First-principles data

Crystal & Method & Remark & log10 of the bimolecular rate constant in cm³/(molecule·s) at 100 °C (high-pressure limit) & log10 of the bimolecular rate constant in cm³/(molecule·s) at 200 °C (high-pressure limit) & log10 of the bimolecular rate constant in cm³/(molecule·s) at 300 °C (high-pressure limit) & log10 of the bimolecular rate constant in cm³/(molecule·s) at 400 °C (high-pressure limit) \\
\hline
gas-phase formation of Sn(CH$_{3}$S)Cl and HCl from SnCl$_{2}$ and CH$_{3}$SH by protonolysis & transition-state theory with Eckart tunneling on PBE0-D3(BJ)//ωB97X-D3(BJ) & the same calculation in ωB97M-V missed its lab check on rates & -14.8 & -14.5 & -14.4 & -14.3 \\